Calculations on PtTiBa₂O₆ (space group Fm3̄m) (in the unit cell of Ba₂ZrPtO₆) with hybrid DFT (HSE06) yield a calculated lowest direct bandgap of 2.189 eV. With r2SCAN+D3(BJ), we obtain for In₂Sc₂YN₅ (space group Cm) a calculated lowest direct bandgap of 1.769 eV. Calculations on HfCu₂STe₂ (space group C2/m) with HISS+SOC yield a calculated lowest direct bandgap of 1.373 eV. With DFT (r2SCAN), we obtain for Sc₂O₂ClBr (space group P4mm) a calculated lowest direct bandgap of 4.299 eV. With RS-DDH, we obtain for SrLaKF₆ (space group P3) a calculated lowest direct bandgap of 11.83 eV. Calculations on TiAs₂S₆ (space group R3) ((0001)-plane biaxial strain: +1.5%) with DFT-LDA yield a calculated lowest direct bandgap of 1.380 eV. With hybrid DFT (HSE06), we obtain for ScZnPO (space group R-3m) a calculated lowest direct bandgap of 1.670 eV. With PBE0, we obtain for Ga₃InP₃Sb (space group P3m1) (pressurized to 3 GPa) a calculated lowest direct bandgap of 1.000 eV. With r2SCAN0, we obtain for Ba2CaSe3 (space group P-3m1) (on the lattice of Ba2CaTe3) a calculated lowest direct bandgap of 4.031 eV. Calculations on Hg₄CdMgTe₆ (space group P3m1) with hybrid DFT (HSE06) yield a calculated lowest direct bandgap of 0.413 eV. Calculations on GeSi7 (space group P-4m2) with DFT-LDA yield a calculated lowest direct bandgap of 0.561 eV. Calculations on IrNbSi (space group F4̄3m) (in the unit cell of NbIrGe) with evGW0@PBEsol yield a calculated lowest direct bandgap of 1.655 eV.